Simulation summary

Compound & Symmetry & Theory & Remark & Formation energy from the elements [eV per atom] & observed \\
\hline
GaAl3N4 & C2/m & DFT (PBEsol) & - & -1.05 & - \\
Sn$_{2}$S$_{3}$Se & Pm, No. 6 & TPSS & doubtful: it includes the strain energy of another functional's geometry & -0.43 & - \\
Cs2GeCl6 & Fm-3m & DFT-LDA & doubtful: it includes the strain energy of another functional's geometry & -1.63 & formation enthalpy -1451 kJ/mol (single crystal, 298 K) \\
TiCuB & Cmcm, No. 63 & RPA@r²SCAN & - & -0.59 & - \\
As$_{4}$SeS$_{3}$Cl$_{4}$ & Cm, No. 8 & r²SCAN+D3(BJ) & - & -0.46 & - \\
Mg$_{2}$ZnO$_{3}$ & P2$_{1}$/m, No. 11 & SevenNet-l3i5 (machine-learned potential) & - & -2.24 & - \\
Ru$_{2}$Si & Fm-3m, No. 225 & RPA@r²SCAN & - & -0.01 & - \\
Zr2PdNiZn2In2 & P-4m2 & r2SCAN meta-GGA & - & -0.42 & - \\
InGa$_{5}$PAs$_{5}$ & Pmm2, No. 25 & DFT (PBEsol) & - & -0.29 & - \\
VNbP$_{2}$ & P-3m1, No. 164 & r2SCAN meta-GGA & - & -0.95 & - \\
Sc$_{3}$Ir$_{3}$Rh$_{3}$Al$_{2}$Ga & Imm2, No. 44 & DFT (PBEsol) & - & -0.99 & - \\
Mg2ZnCd2S2Te3 & Cm & MACE-MPA-0 (machine-learned potential) & - & -0.72 & - \\
Zr$_{3}$ON & R32, No. 155 & MS-B86bl & doubtful: it includes the strain energy of another functional's geometry & -1.73 & - \\
magnesium metasilicate (MgSiO$_{3}$) & R32, No. 155 & BLYP & doubtful: it includes the strain energy of another functional's geometry & -2.62 & MgSiO3 (phase not stated): formation enthalpy -369.89 kcal/mol, or -3.208 eV/atom (298.15 K) \\
Ba3Y4O9 & R-3 & r2SCAN meta-GGA & - & -3.47 & - \\
MgLaPdAg & R3m, No. 160 & WC & doubtful: it includes the strain energy of another functional's geometry & -0.49 & - \\